First-principles data

Task: estimate the HSE06 with spin-orbit coupling result for Na₃N (Pm3̄m).
Answer: E_g(HSE06) − E_g(HSE06+SOC) 0.00 eV